Calculated properties

r²SCAN+D3(BJ)-ATM run on LuSc3N2O3 (Cm) (remark: doubtful: it includes the strain energy of another functional's geometry) finished: formation energy referenced to the C2/m phases of Lu4N2O3 and Sc4N2O3 = 10.27 meV/atom